optB88-vdW//rev-vdW-DF2 predicts that the reaction W((CH3)3CN)2(N(CH3)2)2(g) + Si2H6(g) → WSi2(s) + 2 CH3C(CH2)CH3(g) + 2 CH3NCH2(g) + 2 H2(g) + 2 NH3(g) (remark: this method missed its lab check, putting depositions too far uphill) has an electronic reaction energy of 1.89 eV, a reaction free energy with each gas at 1 bar (200 °C) of -2.40 eV, a reaction free energy with each gas at 1 bar (300 °C) of -3.23 eV and a reaction free energy with each gas at 1 bar (400 °C) of -4.07 eV.

harmonic transition-state theory on r²SCAN+rVV10//rev-vdW-DF2 predicts that the reaction AlH2Br* → AlHBr* + H* on Al/Sc-terminated Al3Sc(111) (remark: the same calculation in rev-vdW-DF2 missed its lab check on barriers) has a log10 of the forward rate constant in s⁻¹ (200 °C) of 13.0, a log10 of the forward rate constant in s⁻¹ (300 °C) of 13.1, a log10 of the forward rate constant in s⁻¹ (400 °C) of 13.1, a log10 of the backward rate constant in s⁻¹ (300 °C, per site at unit coverages) of 8.8 and a log10 of the reaction probability per collision from the gas (300 °C) of 0.0.

PBEsol on r²SCAN geometries predicts that Fe at the Si position in NiSi (space group Pnma, No. 62) (remark: not checked against measurements) has a solution energy (against bulk Fe and bulk Si) of 2.02 eV.

harmonic transition-state theory on r²SCAN+rVV10//rev-vdW-DF2 predicts that the surface reaction CHOH_ads → CH_ads + OH_ads at the Co/Si-terminated (100) surface of CoSi (remark: the same calculation in rev-vdW-DF2 missed its lab check on barriers; the slab's lower magnetic state isn't used) has a log10 of the forward rate constant in s⁻¹ (200 °C) of 5.2, a log10 of the forward rate constant in s⁻¹ (300 °C) of 6.6 and a log10 of the forward rate constant in s⁻¹ (400 °C) of 7.5.

HSE06 predicts that Co on Ga's site in wurtzite GaN (space group P63mc) (charge -1, spin 3/2, about C3v symmetry, nucleus: Ga with 4 N at 1.94 to 1.95 Å, 5.17 Å from the atom with the most spin) (remark: the isotropic part lacks core polarization) has an isotropic ⁶⁹Ga hyperfine coupling a of 0.54 MHz and an axial ⁶⁹Ga hyperfine coupling b (A∥ = a + 2b) of 0.20 MHz.

r²SCAN+rVV10 gives (La, Ta) co-doped monoclinic Hf₀.₅Zr₀.₅O₂ (P21/c) with 6.25% La and 6.25% Ta on the cation sites (unstressed, disorder represented by a single Hf₁₄Zr₁₄La₂Ta₂O₆₄ quasirandom cell) (remark: not checked against measurements) a calculated band gap (counting any defect levels) of 4.02 eV.

transition-state theory on r²SCAN+rVV10 gives (cyclopentadienyl)tris(dimethylamido)hafnium adsorbed on a full inhibitor layer of 2,2,6,6-tetramethyl-3,5-heptanedione (enol) (bound by Hthd → C11H19O2* + ½ H2; 1.3 per nm²) on bare Cu(111) (1.48 nm² cell) (remark: not checked against measurements; the inhibitors move aside, over an unknown barrier; with estimated vibrations) a Arrhenius activation energy of molecular desorption (250 °C) of 0.86 eV, a log10 of the prefactor of molecular desorption in s⁻¹ (250 °C) of 19.1, a log10 of the rate constant of molecular desorption in s⁻¹ (150 °C) of 8.9, a log10 of the rate constant of molecular desorption in s⁻¹ (250 °C) of 10.9 and a log10 of the rate constant of molecular desorption in s⁻¹ (350 °C) of 12.2.

TASK predicts that an O vacancy near the interface of monoclinic ZrO2(001) on amorphous SiO2 (1.5 Å into the monoclinic ZrO2 from interface 1, at a site bonded to 3 Zr) (remark: one site in one model; the same calculation in HSE06 missed its lab check) has a transition level above valence band of monoclinic ZrO2 (+1/0) of 3.77 eV and a transition level above valence band of monoclinic ZrO2 (0/-1) of 4.57 eV.